First-principles data

According to rev-vdW-DF2//r2SCAN+rVV10, the etch step (*NH)(*O)2SiF + HF(g) + NH3(g) → (*NH)(*O)SiF2 + *OH + NH3(g) (HF breaking the Si-O back bond, with NH3 as the proton's relay; NH in place of one of the site's O neighbours) on (101)-oriented α-cristobalite SiO₂ with 4.9 single surface silanol groups per square nanometer (simulation box with 1.63 nm² in-plane area) (remark: not checked against measurements; a better way to the gas may need less) has a desorption energy of the gas-phase product of 0.57 eV.